Ca4InSnP2 (#38) by r2SCAN+rVV10 → interband contribution to ε_2 at 0.5 eV 42, interband contribution to ε_2 at 0.75 eV 13, interband contribution to ε_2 at 1 eV 13, interband contribution to ε_2 at 1.25 eV 9.7, interband contribution to ε_2 at 1.5 eV 12, interband contribution to ε_2 at 2 eV 10
Y2InP (#166) by r2SCAN+rVV10 → interband contribution to ε_2 at 0.5 eV 10, interband contribution to ε_2 at 0.75 eV 11, interband contribution to ε_2 at 1 eV 14, interband contribution to ε_2 at 1.25 eV 15, interband contribution to ε_2 at 1.5 eV 12, interband contribution to ε_2 at 2 eV 13